HSE run on In2BiP (space group P-4m2) (remark: doubtful: it includes the strain energy of another functional's geometry) finished: ΔE_mix vs. F-43m InP and F-43m InBi = 86.80 meV per atom